Computed values

crystal	symmetry	functional	theoretical band gap [eV]
HfWAlC	P-6m2	GGA-PBE	0.0